Simulation summary

r²SCAN predicts that bismuth on the titanium site in tetragonal perovskite barium titanate (remark: the perfect host is probably unstable at 0 K) has a bismuth Bader net charge at a total defect charge of +1 of 2.64 e and a bismuth Bader net charge at a total defect charge of -1 of 1.98 e. r²SCAN predicts that bismuth on the aluminum site in monoclinic ordered Ga₀.₁₂₅Al₀.₈₇₅N (Cm) (ordered alloy, Wyckoff position 4b, coordinated by 4 N at an average distance of 1.89 Å) has a bismuth Bader net charge at a total defect charge of +2 of 1.96 e, a bismuth Bader net charge at a total defect charge of +1 of 1.66 e, a bismuth Bader net charge at a total defect charge of 0 of 1.46 e, a bismuth Bader net charge at a total defect charge of -1 of 0.92 e and a bismuth Bader net charge at a total defect charge of -2 of 0.36 e. r²SCAN predicts that bismuth on the titanium site in tetragonal lead titanate (P4mm) has a bismuth Bader net charge at a total defect charge of +1 of 2.62 e and a bismuth Bader net charge at a total defect charge of -1 of 1.96 e. r2SCAN+rVV10 predicts that bismuth on the zinc site in tetragonal ordered Mg₀.₅Zn₀.₅Se (P4̄m2) (ordered alloy) has a bismuth Bader net charge at a total defect charge of +1 of 1.13 e and a bismuth Bader net charge at a total defect charge of -1 of 0.27 e.